Rb2KGaCl6 (space group P-3m1) by r2SCAN+rVV10 -> electron effective mass in the ab plane 0.57 m_0, m_e*[001] 1.0 m_0